the reaction Ta(NH)Br2* → TaBr2* + NH* on N-terminated ε-TaN(10-11); harmonic transition-state theory on r2SCAN+rVV10//rev-vdW-DF2 (remark: the same calculation in rev-vdW-DF2 missed its lab check on barriers; the saddle has no imaginary mode on a rigid slab); log10(k1/s⁻¹), forward step, T = 200 °C 0.3; log10(k1/s⁻¹), forward step, T = 300 °C 2.4; log10(k1/s⁻¹), forward step, T = 400 °C 3.8; log10 of the site-normalized backward rate constant in s⁻¹ at unit coverages, 300 °C 7.5
hydroxylated m-ZrO₂(1̄11) surface (4.5 bridging OH/nm²), reaction O-H* + RuO4 → O-RuO3(OH)*, 1.33 nm² supercell; HSE06-D3(BJ)//r2SCAN+rVV10 (remark: r2SCAN+rVV10 missed its lab check on barriers); apparent barrier (transition state vs. separated reactants) -0.20 eV
nonstoichiometric wurtzite-type ZnO in which 6.25% of the oxygen positions are left empty and uncompensated, supercell of Zn₄₈O₄₅, σij = 0 for all components; r2SCAN+rVV10; mean atomic charge of Zn from Bader analysis 1.21 e; mean atomic charge of O from Bader analysis -1.29 e
alpha-Al₂O₃ (R3̄c), N–N complex (N_O–N_O), lowest-energy configuration for each charge state; DD-r2SCAN (remark: not checked against measurements); algebraically smallest eigenvalue of Pij, the elastic dipole tensor, in the 0 charge state (positive if the crystal expands) -3.3 eV; second-largest principal component of the elastic dipole tensor for charge state 0 (positive if the defect expands the lattice) 10.5 eV; highest principal component of the elastic dipole tensor, P_max (charge state 0, positive for expansion of the host) 13.2 eV
α-quartz SiO2(0001) with 9.7 geminal silanols per nm², ordered monolayer of the silanetriol C6H8O3Si (O-H* + R-Si(OH)3 → O-Si(OH)2R* + H2O, R = phenyl), 4.87 molecules per nm², 2 per cell; rev-vdW-DF2 (remark: not checked against measurements; the silanes aren't cross-linked; includes a rearrangement of the surface); energy change per molecule on reaction of the gas with the uncoated surface (negative if energy is released) -0.75 eV; area-normalised energy of reaction between the uncoated substrate and the vapour (negative when exothermic) -3.6 eV/nm²
fcc aluminum (100) surface with 7.8 oxygen atoms per square nanometer, deposited at random sites and annealed, 2 structures sampled and averaged, surface repeat unit of 128 Å²; DFT-r2SCAN; mean length of the Al–O bonds joining the added atoms to the substrate 1.85 Å
hexagonal GaN, Ti atom occupying a Ga lattice site, charge 0, spin 1/2, about Cs symmetry, nucleus: N with 3 Ga at 1.93 to 1.94 Å and 1 Ti at 2.01 Å, 2.01 Å from the atom with the most spin, mean of 2 alike; DFT-HSE06; ¹⁴N isotropic hyperfine coupling constant -3.55 MHz; dipolar hyperfine coupling T of ¹⁴N (A∥ = A_iso + 2T) 0.57 MHz; ¹⁴N nuclear quadrupole coupling constant -1.66 MHz; EFG asymmetry parameter η 0.18; net spin within the atom's Voronoi cell 0.012 electrons; site-projected net spin of s character (PAW sphere) -0.001 electrons
solid Co(cod)(C5H5), molecular solid, P21/c, 4 f.u. per primitive cell; rev-vdW-DF2; mean Co–C bond distance 2.048 Å; shortest C···H contact between neighbouring molecules 2.60 Å; shortest H···H contact between neighboring molecules 2.19 Å; shortest C···C contact between neighboring molecules 3.47 Å; shortest Co···C contact between neighbouring molecules 4.19 Å
bare monoclinic HfO₂(1̄11) substrate, ordered monolayer of the phosphonic acid C11H25O3P (R-PO(OH)2 → RPO3H* + H*, R = undecyl, H* on a surface anion), 2.29 × 10¹⁴ molecules/cm², 1 per cell; BEEF-vdW on rev-vdW-DF2 geometries (remark: this kind of calculation missed its lab check; such changes were mostly too negative; protons moved, so the layer isn't quite the equation's product); coating-induced work function change Δφ from the vacuum level shift under flat-band conditions -1.25 eV
gas-phase reaction BH2N(C(CH3)(NCH(CH3)2))(CH(CH3)2) → CH3CH(CH3)NC(CH3)NC(CH3)CH3 + BH3; optB88-vdW//PBE0-D3(BJ) (remark: not checked against measurements); molar reaction enthalpy at 298 K 228.6 kJ/mol
thermal ALD of Ru on Ru(0001) using RuO₄ and N₂H₄, doses: 10 Pa for 2 s then 100 Pa for 10 s, with 5 s purges; a mean-field microkinetic model on r2SCAN+rVV10//rev-vdW-DF2 (worse than guessing on published processes) (remark: this model missed its lab check; self-limited growth); net growth per cycle (GPC) of Ru at 200 °C 0.24 atoms/nm²; net growth per cycle (GPC) of Ru at 300 °C 2.5 atoms/nm²; net growth per cycle (GPC) of Ru at 400 °C 2.9 atoms/nm²
a-Ga₂O₃:H_i, 180-atom cell, configuration 6; r2SCAN + transition-state theory (remark: a learned potential made the glass; the activation energy is too high, to judge by measurements); Ea from an Arrhenius fit of the defect diffusivity over 100–400 °C, charge state +1 1.59 eV; log10 D0 (cm²/s), q = +1, 100–400 °C -1.8
an O vacancy near the interface of amorphous Al2O3 on amorphous InGaZnO4, 5.1 Å into the amorphous Al2O3 from interface 2, total charge +1, reaction: H in the O vacancy → the vacancy + H on a nearby anion; HISS (remark: one path at one site in one model; not checked against measurements); barrier for the forward reaction 2.19 eV; activation energy for the reverse reaction, Ea,r 0.53 eV; reaction energy, ΔE 1.66 eV
the reaction OH* → H* + O* on Mo(110) precovered with 10.7 O per nm², 1.12 nm² cell; harmonic transition-state theory on rev-vdW-DF2 (remark: this method missed its lab check on clean surfaces' barriers; the layer rearranges into a lower form than its reference; the layer has a lower arrangement that the search missed); log10 of the site-normalized backward rate constant in s⁻¹ at unit coverages, 300 °C -1.6
indium gallium zinc oxide InGaZnO₄ (P2/m), vacant In site, cation-ordered structure, In site coordinated by 6 O, average distance 2.19 Å, total magnetic moment 1 μB for q = -2 and 0 μB for q = -3; DD-r2SCAN (remark: from an extrapolated curve; such barriers missed their lab check, and real ones can be far lower); height of the crossing point above the initial-state minimum in the configuration coordinate diagram, hole capture at q = -3 0.26 eV
an O vacancy near the interface of amorphous SiO2 on amorphous InGaZnO4, 3.3 Å into the amorphous InGaZnO4 from interface 1; TASK (remark: one site in one model; one charge is only metastable; the glass itself may hold the carrier; includes a wider rearrangement of the stack; a lower structure may be missing; the same calculation in HSE06 missed its lab check); (+2/+1) charge transition level above the a-InGaZnO₄ VBM 2.51 eV
amorphous oxide of In and Ga in the atomic ratio 1:5, O atom (bonded to 3 Ga; 2.81 Å from the defect) at interstitial H (charge -1; as H on metal; nearest metals Ga at 1.5 Å, Ga at 2.5 Å, In at 2.5 Å, Ga at 3.0 Å and Ga at 3.2 Å); LAK on r2SCAN geometries (remark: such values missed their lab check; a learned potential made the glass; usually not the lowest form at this charge; includes a lasting rearrangement of the glass); ¹⁷O quadrupolar coupling constant C_Q 5.78 MHz
CH₃N(CH)CH₂CN(CH₂)CH₃* → CH₃N(CH)CH₂CN(CH)CH₃* + H* on Co(0001); rev-vdW-DF2 (remark: the program warned about an electronic state); d(C–H) at the transition state for the bond being cleaved 1.62 Å; transition-state imaginary-mode wavenumber with immobile slab atoms, sign dropped 820 cm^-1; net QTAIM charge on the adsorbate in the transition state -1.02 e; change in forward activation energy on including zero-point energy -0.10 eV
aqueous cleavage of the Si-N bond of Si(NH2)2F-NHSiH3 (a cluster model of silicon nitride) by HO2⁻ (keeping its O-O bond), associative pathway, 3 additional explicit waters, etchant concentration 1 mol/L; B3LYP-D4/C-PCM (remark: this method missed its lab check; probably overstates the barrier, as another protonated group would leave first; ωB97M-V's Si-N barriers are far below those from measured etch rates); free energy rise between the two structures that determine the ωB97M-V barrier (25 °C) 40.0 kJ/mol
gaseous B(allyl)Cl2, name: (allyl)dichloroborane; ωB97M-V without VV10//ωB97X-D3(BJ) (remark: not checked against measurements); static electronic polarizability (αxx + αyy + αzz)/3 11.8 Å3
clean Cu(111), reaction [C2H5S]* + HfCl4 → Cl* + [C2H5S]HfCl3 at a full inhibitor layer of ethanethiol (bound by EtSH → C2H5S* + ½ H2; 6.1 per nm²), 1.48 nm² supercell; optB88-vdW//r2SCAN+rVV10 (remark: not checked against measurements); reaction energy to the adsorbed products, relative to the separated reactants 0.73 eV
β-Si3N4 (P63/m), P on Si's site next to interstitial H, charge 0, Cs symmetry, local vibrational mode: the highest of 3, mainly a stretch of N-H; DFT-r2SCAN; H→D isotope shift of the defect's harmonic vibrational frequency -985.9 cm^-1; harmonic H/D frequency ratio with the defect's H replaced by D 1.371; ν_harm(¹⁵N) − ν_harm(¹⁴N) for substitution of one N at a distance of 1.00 Å from the defect H -7.4 cm^-1
amorphous In-Zn oxide (In:Zn = 1:1), O atom (bonded to 2 In and 2 Zn at 1.99 to 2.16 Å), defect-free, quenched sample 4; r2SCAN with semicore states (remark: such values missed their lab check; a learned potential made the glass); ¹⁷O quadrupolar coupling constant C_Q 3.47 MHz
gaseous ReO2F3⁻, doublet, anion of: trifluorodioxorhenium; ωB97X-D3(BJ); ZPVE 0.342 eV; lowest harmonic vibrational wavenumber 149 cm^-1; maximum harmonic vibrational wavenumber 1047 cm^-1